Simulation summary

GLLB-SC run on InTe, 2D sheet, +1% equibiaxial in-plane strain finished: theoretical energy gap = 2.05 eV